Calculated properties

Compound & Space group & Theory & Electrons per atom (filled shells, La 5d) & Band centre from the valence band top (filled shells, La 5d) [eV] & Electrons per atom (filled shells, La 4f) & Band centre from the valence band top (filled shells, La 4f) [eV] & Electrons per atom (filled shells, Gd 5d) & Band centre from the valence band top (filled shells, Gd 5d) [eV] \\
\hline
LaGdCu₂O₄ & P3̄m1 & r2SCAN & 1.2 & -3.29 & 0.2 & -2.23 & 1.2 & -3.42 \\